Simulation summary

LiNiP2O7 (C2), neutral P vacancy, 33-atom cell, from the pure elements | DFT (PBEsol) | formation energy 10.07 eV
ordered W₀.₇₅Mo₀.₂₅Se₂ (P6̄m2, No. 187), substitutional Cr impurity at the W site (Cr(W)) (site 2 of 2), substitution level 1/9 | HSEsol (remark: doubtful) | calculated widest gap near the Fermi level 1.124 eV | calculated gap between filled and empty levels 1.124 eV
iron platinum silicide (FePtSi₂) (P2₁, No. 4), (001) surface, film 9.3 angstroms in thickness | DFT (PBE) (remark: doubtful: it includes the strain energy of another functional's geometry) | surface energy 1.53 J/m2
SrMg2FeH8 (P-3m1), Ga substituting for Mg, 1 in 6 | DFT (PBE) | calculated widest gap near the Fermi level 1.520 eV | calculated gap between filled and empty levels 0.000 eV
Ge₂N₂O (Cmc2₁, No. 36), (010) surface, film 8.8 angstroms in thickness | DFT (PBE) | calculated smallest direct gap 1.653 eV
KSbS₂ (C2/c, No. 15), (001) surface, film 14.8 angstroms in thickness | HSE06@PBE | electron affinity 3.10 eV
ordered TaWGe₁.₅Si₂.₅ (Pm, No. 6), neutral Ge-on-Si antisite defect (Ge(Si)) (site 4 of 5), 24-atom simulation cell | DFT (PBEsol) | density of states within about 0.4 eV of the Fermi level 0.255 states/eV per atom
Ba2ZrTiO6 (Fm-3m), neutral Zr vacancy, 40-atom cell | DFT (PBEsol) (remark: doubtful: the moment doesn't fit the electron count, so bands are partly filled on this k-mesh) | net spin moment of the cell 3.335 μB | largest spin moment on one atom 0.241 μB
bismuth aluminum oxide (BiAlO₃) (C2/m, No. 12), (100) surface, film 11.8 angstroms in thickness | revTPSS | electron affinity 3.39 eV
Mg-Pd-Ag compound Mg₂PdAg (P4/mmm, No. 123), substitutional Li impurity at the Ag site (Li(Ag)), substitution level 1/8 | DFT (PBEsol) (remark: doubtful: it includes the strain energy of another functional's geometry) | substitution energy 0.18 eV
ordered Cd₀.₅Zn₀.₅S₀.₅Se₀.₅ (P3m1, No. 156), (112̄0) surface, film 4.0 angstroms in thickness | DFT (PBEsol) | ionization energy 6.11 eV
Ti₅C₂N₃ (C2/m, No. 12) | PET-MAD-S 1.6 (machine-learned potential) | lowest optical phonon at the zone centre (negative if imaginary) 227.6 cm⁻¹
Al₂Ga₂Sb₃Bi (Pmm2, No. 25) | DFT (PBEsol) | density 5.378 g/cm³ | mean distance to the nearest neighbour 2.668 Å | lattice constant a 4.381 Å | lattice constant b 8.771 Å | lattice constant c 6.168 Å | mean distance from Ga to its 4 nearest neighbours 2.675 Å
HfZr2S6 (C2/m), Sb substituting for Zr, 16.7% Sb | DFT-LDA | calculated widest gap near the Fermi level 0.583 eV | calculated gap between filled and empty levels 0.000 eV
ordered ZrSnS₂.₅Se₁.₅ (Cm, No. 8), neutral S vacancy defect (Vac(S)) (site 3 of 3), vs. pure elements, 24 atoms/cell | SCAN (remark: doubtful: it includes the strain energy of another functional's geometry) | formation energy 1.52 eV
GeSi₈C₃ (Cm, No. 8), neutral Si vacancy defect (Vac(Si)) (site 4 of 8), vs. pure elements, 36 atoms/cell | PET-OMat-S (machine-learned potential) | formation energy 0.11 eV
FePtNi2 (Imma), (110) surface, 6.3 Å film | DFT (PBEsol) | mean distance to the nearest neighbour 2.495 Å | distance between the film's outermost nuclei 4.281 Å | shortest distance between two atoms 2.469 Å
ordered PbTe₀.₅Se₀.₅ (Pmc2₁, No. 26), (110) surface, film 6.4 angstroms in thickness | DFT (PBEsol) | mean distance to the nearest neighbour 2.904 Å | distance between the film's outermost nuclei 3.349 Å | shortest distance between two atoms 2.787 Å
rock-salt SrSe (Fm-3m), (110) surface, 8.8 Å film | r2SCAN meta-GGA | mean distance to the nearest neighbour 3.018 Å | distance between the film's outermost nuclei 6.653 Å | shortest distance between two atoms 2.997 Å
ScVSi₂S₂ (P4mm, No. 99) | LAK | density of states within about 0.4 eV of the Fermi level 0.400 states/eV per atom
GaBBi₂ (P3m1, No. 156), neutral Ga self-interstitial (Gaᵢ), vs. pure elements, 36 atoms/cell | r2SCAN meta-GGA (remark: doubtful: it includes the strain energy of another functional's geometry) | formation energy 1.51 eV
MoSi₄C₅ (R3m, No. 160) | DFT (PBEsol) (remark: doubtful: the average over energy may be far from the value at the Fermi level itself, and can even change the other way) | density of states within about 0.4 eV of the Fermi level 0.187 states/eV per atom
scandium iridium silicide (Sc₄Ir₇Si₆) (Im3̄m, No. 229), substitutional Ge impurity at the Si site (Ge(Si)), substitution level 1/12 | DFT (PBEsol) (remark: doubtful: it includes the strain energy of another functional's geometry) | substitution energy 0.66 eV
cobalt copper germanide (CoCuGe₂) (Pmn2₁, No. 31), (100) surface, film 5.2 angstroms in thickness | r2SCAN meta-GGA | work function 4.46 eV